{"formula": "SnSiO4", "sg": "Cmmm", "case": "-2% biaxial strain in the (001) plane", "xc": "r2SCAN", "remark": "without LO-TO splitting", "maximum zone-center phonon frequency (no LO-TO splitting) [1/cm]": 901}
{"formula": "AuCrO2", "sg": "C2/m", "xc": "PBEsol", "effective mass of electrons [m₀]": 0.85}
{"formula": "ZnCdHg₂S₂Te₂", "sg": "No. 156", "case": "+2% biaxial strain in the (0001) plane, other dimensions held", "xc": "LDA", "E_strain [meV/atom]": 7.691, "average in-plane stress (σxx + σyy)/2 (tensile > 0) [GPa]": 2.267}
{"formula": "cubic barium zirconate", "case": "+1.5% biaxial strain in the (001) plane", "xc": "LDA", "minimum optical phonon frequency ω_min at the Γ point (imaginary modes negative) [1/cm]": 81.86, "one-third of the trace of the high-frequency dielectric tensor": 4.930, "observed": "unstrained BaZrO3 (Pm-3m): electronic permittivity 4"}
{"formula": "CuZnCrF₆", "sg": "No. 163", "xc": "PBE+U", "lattice parameter along the a axis [Å]": 5.270, "c-axis length [Å]": 9.125}
{"formula": "Mg₂PCl", "sg": "No. 160", "xc": "MACE-MPA-0 (machine-learned potential)", "shear modulus (VRH average) [GPa]": 8.59, "Young's modulus E in the Hill approximation [GPa]": 23.58, "c11 [GPa]": 63.14, "c12 [GPa]": 40.51, "c13 [GPa]": 13.58, "c33 [GPa]": 37.40}
{"formula": "BiSbCl", "sg": "No. 8", "xc": "HSE06@PBE", "calculated E_gap [eV]": 0.33}
{"formula": "W₃Mo₅N₈", "sg": "No. 187", "case": "+1.5% uniaxial strain along [0001]", "xc": "r2SCAN", "D(E) averaged from about 0.4 eV below to about 0.4 eV above EF [states/eV per atom]": 0.368, "E_strain [meV/atom]": 4.546, "uniaxial stress (+ tensile, − compressive) [GPa]": 9.669}